Calculated properties

| Compound | Symmetry | System | Functional | Remark | Result |
|---|---|---|---|---|---|
| beta-Si3N4 | P63/m | O on N's site next to interstitial O, in its lowest form at each charge | HSE | the supercell may bias an open shell's anisotropy; not checked against measurements | lowest principal elastic dipole moment at charge 0 (positive sign: defect expands the lattice) -0.2 eV; P_2 (q = 0), elastic dipole tensor eigenvalue with P_1 ≤ P_2 ≤ P_3 (positive for expansion) 6.1 eV; largest principal value of the elastic dipole tensor in charge state 0 (positive for lattice expansion) 8.3 eV |
| H_i in a-In-Si-O (In:Si = 5:1) | - | charge +1, as a hydroxyl whose O is bonded to In at 2.18 Å, In at 2.26 Å, In at 2.50 Å, with the next O 1.69 Å from H | r²SCAN | a learned potential made the glass; this method's wavenumbers just missed their lab check | calculated harmonic O-H stretch frequency 3170 1/cm; oxygen–hydrogen bond length 0.991 Å; q_Bader(H) 0.59 e |
| gas-phase reaction of RhCl(CO)2 with (CH3)2NNH2 to form Rh(CH3N(CH3)NH)(CO)2 by proton transfer and HCl elimination | - | - | ωB97X-D3(BJ) | - | ΔS_rxn at 298 K and 1 bar -42.7 J/(mol K); zero-point energy difference (products minus reactants) -10.0 kJ/mol |
| loss of one H atom from adsorbed Ir(CH2CHCH2)2 to the Ir(111) surface, leaving Ir(CH2CHCH2)(CH2CHCH)* and H* | - | - | rev-vdW-DF2 | the barrier may be far too high, as the path may not begin at the reactant's lowest pose | TS C···H distance (bond cleavage) 1.50 Å; rigid-slab imaginary frequency at the first-order saddle point, given as a positive number 687 1/cm; q_ads(TS), net Bader charge -0.02 e; ΔZPE‡ (forward) -0.12 eV |
| fluorine-on-oxygen substitutional defect in amorphous indium-gallium-zinc oxide (In:Ga:Zn molar ratio of 4:2:3) | - | at an O site originally bonded to Ga at 1.85 Å, In at 2.09 Å, In at 2.14 Å, Fermi level at the conduction band minimum, against ½F2 and ½O2 | HISS | a learned potential made the glass; not checked against measurements; one site in one model | E^f (q = +1) -0.67 eV; E^f (q = -1) -0.03 eV |
| orthorhombic nickel monosilicide(201) | Pnma | outer planes as cut: Ni/Si/Si/Ni at depths of 0.0/0.4/0.6/1.0 Å, axes: 5.2 × 3.4 × 5.6 Å | RPBE//rev-vdW-DF2 | not checked against measurements | surface energy σ 1.82 J m⁻² |
| rock salt magnesia | - | interstitial Ag atom, with the pure elements as reservoirs | HSE | a lower state may be missing; not checked against measurements | E_form (E_F at midgap) 9.91 eV; favored charge state for the Fermi level at the gap center 1 e; defect formation energy of the +3 charge state for E_F at the valence band edge 5.58 eV; defect formation energy of the +2 charge state for E_F at the valence band edge 5.79 eV; defect formation energy of the +1 charge state for E_F at the valence band edge 6.64 eV; defect formation energy of the 0 charge state for E_F at the valence band edge 12.29 eV |
| CH on Co/Si-terminated CoSi2(110) | - | - | rev-vdW-DF2 | - | net atoms-in-molecules (AIM) charge of the adsorbate -1.61 e; adsorption-induced work function change at a coverage of one adsorbate per 1.21 nm² -0.20 eV; harmonic ν_max of the adsorbate 3021 1/cm |
| GaCl(AsH3) + Cl⁻ channel of DEA to gaseous GaCl2(AsH3) | - | - | ωB97M-V//ωB97X-D3(BJ) | not checked against measurements | thermochemical reaction threshold ΔE(0 K) -1.39 eV |
| gas-phase reaction Hf(NMe2)3(O2CH) → Hf(NMe2)3 + O2CH | - | - | a collision-limit estimate on PBE0-D3(BJ) | not checked against measurements; the functionals disagree widely | log10 of an upper bound on the high-pressure rate constant in s⁻¹ at 200 °C -40.1; log10 of an upper bound on the high-pressure rate constant in s⁻¹ at 300 °C -29.7; log10 of an upper bound on the high-pressure rate constant in s⁻¹ at 400 °C -22.4 |
| otherwise H-covered Si(110) | - | reaction SiH4(g) → SiH3* + H* (dissociative adsorption; SiH3 goes to the Ge atom and H to the Si atom) at two bonded surface atoms (bare Si and bare Ge), 1.25 nm² cell | transition-state theory on HSE06-D3(BJ)//r²SCAN+rVV10 with a CCSD(T) cluster correction | r2SCAN+rVV10 missed its lab check on barriers | common logarithm of the rate constant in s⁻¹ for the adsorbed reactant to cross the barrier at 800 °C 9.2 |
| low-density a-InGaZnO4 (ρ = 4.75 g/cm³) | - | In atom (bonded to 5 O; 3.54 Å from the defect) at interstitial H (charge +1; as a hydroxyl; nearest metals Zn at 2.4 Å, In at 2.5 Å, Zn at 2.8 Å, Zn at 2.9 Å and Ga at 3.2 Å) | LAK on r²SCAN geometries | such values missed their lab check, which had only other elements; a learned potential made the glass; includes a lasting rearrangement of the glass | ¹¹⁵In NMR quadrupolar coupling parameter C_Q -84 MHz |
| loss of one O atom from adsorbed MoO2Cl to the Mo(321) surface, leaving MoOCl* and O* | - | - | harmonic transition-state theory on rev-vdW-DF2 | this method missed its lab check on barriers | log10 k_fwd (s⁻¹) at 200 °C 8.0; log10 k_fwd (s⁻¹) at 300 °C 8.8; log10 k_fwd (s⁻¹) at 400 °C 9.4; log10(k_rev/s⁻¹) at 300 °C, per site at unit coverages 5.3 |
| orthorhombic dinickel silicide | Pnma | interstitial C diffusion, in the fastest direction, along [010], under 1 bar each of CH4 and H2, as if the solution stayed dilute and no compound formed | RPBE + harmonic transition-state theory on rescaled r²SCAN geometries and vibrations | not checked against measurements | log10 permeability in atoms/(m·s) at 100 °C -33.5; log10 permeability in atoms/(m·s) at 400 °C -6.4; log10 permeability in atoms/(m·s) at 800 °C 6.5 |
| the gas-phase dissociative electron attachment e⁻ + SiCl2Br → SiCl2⁻ + Br | - | - | PBE0-D3(BJ)//ωB97X-D3(BJ) | not checked against measurements | thermochemical reaction threshold ΔE(0 K) 1.03 eV |
| (100)-oriented β-ZrF4 surface | - | ligand transfer F* + Si(CH3)3(NMe2) → NMe2* + SiF(CH3)3, which hands NMe2 to a top Zr atom (originally bonded to 6 F), 1.54 nm² cell | rev-vdW-DF2//r²SCAN+rVV10 | r2SCAN+rVV10 missed its lab check on barriers; a lower path may exist | intrinsic activation energy (relative to the adsorbed reactant) 1.36 eV; E_TS − E_separated reactants -0.01 eV; reverse barrier from the adsorbed products 0.85 eV; E_a,overall (largest rise from any state to a later one, incl. desorption) 1.36 eV |
| hydroxylated α-Al2O3(0001) surface with 15.3 bridging OH groups per nm² | - | O atom (in C3H8AlO2; bonded to H and Al) of the adsorbed product of the step O-AlMe(OiPr)* + H2O → O-Al(OH)(OiPr)* + CH4 (earlier: AlMe2(OiPr) monomer binds at O-H and loses Me as CH4), coverage 0.73 per nm² | HSE06 ΔSCF on r²SCAN+rVV10 geometries | not checked against measurements; the product may have lower forms | ΔBE(O 1s) vs. gas-phase H2O (reference O bonded to 2 H) -4.65 eV |
| low-k organosilicate glass (SiCOH) with a 1:1 CH3:Si ratio (Si22C22O33H66 supercell) | - | reaction Si-CH3 + H2 → Si-H + CH4 of one molecule with one Si-CH3 bond, at one 1.85 Å bond picked for a low product, with the attacked Si bonded to 3 O and 1 C, and the leaving C to 3 H and 1 Si at angles of 110°, 110° and 113° to the bond | PBE0-D3(BJ) on r²SCAN+rVV10 geometries | not checked against measurements; the glass is a bond-switching model | initial-state energy (molecule next to the bond) referenced to the free gas and the bare glass 0.03 eV |
| unsupported ultrathin film of rutile-phase TiO2 (P42/mnm) consisting of 6 cation planes parallel to (100) | - | 2×2 cell, with 1 NH3 taken up on each face per 54 Å² cell | r²SCAN on r²SCAN+rVV10 geometries | not checked against measurements | surface energy σ (mean of both faces, relative to the crystal and free NH3 at 0 K) 0.54 J m⁻²; ΔE_ads per NH3 vs. the bare slab (exothermic if negative) -1.278 eV |
| polar orthorhombic (space group No. 29, Pca2_1) ZrO2 containing Ta on 12.5% of cation sites and compensating cation-site vacancies on 3.12% of cation sites | - | stress-free, one quasi-random Zr27Ta4O64 cell, uniform polarization reversal through the tetragonal structure | GGA-PBEsol | not checked against measurements | ΔE_sw (switching barrier) 42.4 meV per formula unit; energy of the polarization-reversed state with respect to the starting state, for a fixed dopant arrangement 8.4 meV per formula unit; half of the polarisation reversal 2P_s along the c-axis 55.8 μC/cm2 |
| t-phase HfO2 (P42/nmc) with 3.12% Ba (cation-site basis) and 1.56% compensating O vacancies (O-site basis) | - | clamped to the polar phase's (001) plane at -1% biaxial strain, in its own lowest orientation, one quasi-random Hf31BaO63 cell | r²SCAN+rVV10 | not checked against measurements; the tetragonal cell is distorted, and is tetragonal only on average | calculated energy band gap (counting any defect levels) 4.70 eV |
| the reaction Ru(C6H6)(tmm)(g) + 4 (CH3)2NNH2(g) → Ru(s) + C6H6(g) + 4 CH3NCH2(g) + 4 HCN(g) + 7 H2(g) | - | tmm: trimethylenemethane | r²SCAN+rVV10//rev-vdW-DF2 | this method missed its lab check, putting depositions too far uphill | reaction energy (electronic) 6.94 eV; Gibbs reaction energy at 200 °C, all gases at 1 bar each -2.65 eV; Gibbs reaction energy at 300 °C, all gases at 1 bar each -4.23 eV; Gibbs reaction energy at 400 °C, all gases at 1 bar each -5.84 eV |
| amorphous SiO2 with a surface OH density of 4.1 nm⁻² | - | band of the O-H stretch of hydrogen-bonded OH bonded to Si (the higher in wavenumber of 2 such; one mode per cell) at the reacting site before the step O-H* + SiMe2(NMe2)2 → O-SiMe(NMe2)2* + CH4, 1.5 nm² cell | r²SCAN+rVV10 | not checked against measurements; one small patch, and a learned potential made the glass | surface-normal component of the infrared intensity per cell 12 km/mol |
| a C dangling bond (backed by three Si) near the interface of SiO2 on 4H-SiC(11-20) | - | 0.8 Å into the 4H-SiC from interface 1, total charge 0, reaction: C• + H2 → C-H + H | LC-ωPBE | one path at one site in one model; the same calculation in HSE06 missed its lab check | initial-state energy, E_IS, with the lone neutral dangling bond and H2 in the gas phase as the energy zero 0.26 eV; saddle-point energy relative to the neutral dangling bond and H2 at infinite separation 0.68 eV; E_FS relative to neutral DB + H2(g) 0.05 eV; reaction energy at infinite separation of reactants and products -0.02 eV |
| silicon-I | - | migration of the B_Si–V_Si pair, path: the lowest for long-range travel, charge 0 | r²SCAN | a rival form or path lies close; it may have changed its form; this method missed its lab check | minimum hopping barrier among orientations at ε_biaxial = -2% in the (001) plane 2.489 eV |
| baddeleyite (zirconium dioxide) | - | C dopant on an O site, charge -1, spin 1/2, on the O site with 4 Zr at a mean 2.21 Å, about C1 symmetry, nucleus: O with 4 Zr at 2.14 to 2.32 Å, 2.69 Å from the atom with the most spin | HSE | this charge is never the stable one | p-projected spin magnetization within the atom's PAW sphere 0.025 electrons |
| gas-phase dissociative ionization e⁻ + HfCp(NMe2) → HfCp⁺ + NMe2 + 2 e⁻ | - | - | PBE0-D3(BJ)//ωB97X-D3(BJ) | not checked against measurements; a ground state's spin is unsure | thermochemical reaction threshold ΔE(0 K) 9.67 eV |
| gas-phase reaction TiCl2(NH2)2 → TiCl2(NH2) + NH2 | - | - | a collision-limit estimate on ωB97M(2)//PBE0-D3(BJ) | not checked against measurements | log10 of an upper bound on the high-pressure rate constant in s⁻¹ at 200 °C -19.4; log10 of an upper bound on the high-pressure rate constant in s⁻¹ at 300 °C -12.9; log10 of an upper bound on the high-pressure rate constant in s⁻¹ at 400 °C -8.4 |
| amorphous Ga-Zn oxide (Ga:Zn = 5:1) | - | O atom (bonded to 2 Ga and 1 Zn at 1.83 to 1.98 Å), defect-free, quenched sample 1 | r²SCAN with semicore states | such values missed their lab check; a learned potential made the glass | ¹⁷O NMR quadrupolar coupling parameter C_Q 4.65 MHz |
| bare GaAs(110) | - | neutral P atom on As's site, 1.35 nm² cell | ωB97M-V//r²SCAN+rVV10 | r2SCAN+rVV10 missed its lab check | energy change on moving the atom from the sixth layer to the top layer 0.18 eV; E_seg(6→2), negative = favourable -0.01 eV; E_seg (layer 6 → layer 3), negative if favorable 0.03 eV; layer-6-to-layer-4 segregation energy, negative values favour segregation 0.00 eV |
| triclinic HZO | P-1 | interstitial F atom, an ordered alloy | DD-RSH-CAM | a lower state may be missing; the guest may have taken a host atom's site; this method missed its lab check | (+1/-1) level relative to the valence band maximum 2.66 eV; (+1/-1) level's depth below the conduction band minimum 3.86 eV |
| amorphous In-Ga-Zn oxide (In:Ga:Zn = 1:3:6) | - | Zn atom (bonded to 4 O; 3.53 Å from the defect) at an O vacancy (charge +2; the missing O was bonded to 1 Ga and 2 Zn; nearest metals Ga at 1.8 Å, Zn at 2.6 Å, Zn at 3.0 Å, Zn at 3.3 Å and Zn at 3.5 Å) | HSE06 on r²SCAN geometries | such values missed their lab check; a learned potential made the glass; includes a lasting rearrangement of the glass | ⁶⁷Zn C_Q 21.3 MHz |